Calculations on GaZnBa in Pnma with PET-MAD-S 1.6 (machine-learned potential) yield a lowest ω_opt(Γ) (< 0 if imaginary) of 50.65 1/cm. Calculations on MgCd7Si4 in P-43m with SCAN (remark: doubtful) yield an index of refraction at 589 nm of 4.125, an extinction coefficient κ (λ = 589 nm) of 3.443 and an index of refraction at 193 nm of 0.508.